formula & symmetry & system & functional & remark & result \\
\hline
O7S3Si2Y4 & #141 & (0 0 1) facet, outermost layer half a layer of S, subsurface 4 O, from the bulk band edges & DFT (r2SCAN) & - & E_vac − E_VBM 6.2 eV \\
SbYZr & #139 & - & r2SCAN+rVV10 & - & d_NN(Zr–Zr) 3.01 Å; closest Zr–Sb contact distance 3.06 Å; closest Y–Sb contact distance 3.10 Å \\
Bi2BrDyO4 & #123 & (0 0 1) facet, outermost layer half a layer of Br, subsurface Bi, from the bulk band edges & DFT (r2SCAN) & 4f levels left out & E_vac − E_VBM 7.0 eV \\
monoclinic HfO2 & P21/c & Lu on Hf's site next to interstitial F & DFT (r2SCAN) & Lu_Hf–F_i can rearrange into a lower defect; F_i can rearrange into a lower defect & binding energy E_b for Lu(Hf)^{-} + F(i)^{-} → (Lu(Hf)-F(i))^{2-} (> 0 is attractive) 0.12 eV \\